Simulation summary

| compound | symmetry | system | functional | remark | result | measured |
|---|---|---|---|---|---|---|
| B1 barium selenide | - | - | DFT (PBEsol) | - | average ε∞ 5.497; zero-frequency electronic refractive index (directional average) 2.345; ne − no 0.000 | electronic permittivity = 4.97 (rock-salt), refractive index = 2.268 (B1, at 589 nm) |
| titanium orthosilicate | I4_1md, tetragonal | - | DFT (PBE) | - | average ε∞ 5.892; zero-frequency electronic refractive index (directional average) 2.427 | - |
| Ti2N2FBr | Pmm2, orthorhombic | - | PBE+D3(BJ) | doubtful | average ε∞ 10.85; zero-frequency electronic refractive index (directional average) 3.294 | - |
| Rb2PtH6 | Fm-3m, cubic | - | RPBE | - | average ε∞ 2.686; zero-frequency electronic refractive index (directional average) 1.639; ne − no 0.000 | - |
| chalcopyrite BeSiAs2 | I-42d | - | DFT (PBE) | doubtful | average ε∞ 10.91; zero-frequency electronic refractive index (directional average) 3.303 | - |
| Ti2Si3C5 | P3m1, trigonal | under 20 GPa | DFT (PBEsol) | doubtful | average ε∞ 11.84; zero-frequency electronic refractive index (directional average) 3.442 | - |
| Mg2C2O3Te3 | C2, monoclinic | - | DFT (PBE) | doubtful | average ε∞ 5.615; zero-frequency electronic refractive index (directional average) 2.369 | - |
| lithium magnesium nitride | P4_2/mmc, tetragonal | - | DFT (PBEsol) | - | average ε∞ 5.105; zero-frequency electronic refractive index (directional average) 2.259; ne − no -0.025 | - |
| sellaite (magnesium fluoride) | - | (001) plane strained biaxially by -2% | DFT (PBEsol) | - | average ε∞ 2.040; zero-frequency electronic refractive index (directional average) 1.428; ne − no 0.017 | unstrained MgF2 (P42/mnm): refractive index = 1.38 (approximate), size of the birefringence = 0.012 (single crystal, at 589.3 nm); unstrained MgF2 (rutile, P42/mnm): electronic permittivity = 1.9 |
| MgCd2SeTe2 | P3m1, trigonal | -2.4% uniaxial strain parallel to [1-100] | DFT (PBEsol) | doubtful | average ε∞ 7.548; zero-frequency electronic refractive index (directional average) 2.747 | - |
| In3AlN4 | P3m1, trigonal | in the Ga3AlN4 lattice | DFT (PBEsol) | doubtful | average ε∞ 6.907; zero-frequency electronic refractive index (directional average) 2.628 | - |
| STO | P4mm, tetragonal | under 3 GPa | DFT (PBEsol) | - | average ε∞ 6.323; zero-frequency electronic refractive index (directional average) 2.515; ne − no -0.002 | SrTiO3 (Pm-3m) at ambient pressure: electronic permittivity = 6.1 (from refractive index squared); SrTiO3 (cubic, Pm-3m) at ambient pressure: refractive index = 2.38 (at 656.3 nm); SrTiO3 (phase not stated) at ambient pressure: size of the birefringence = 0.0024 (single crystal, fully 18O-substituted, approximate low-temperature maximum, under 1.40 kV/cm along [110], rotating analyzer) |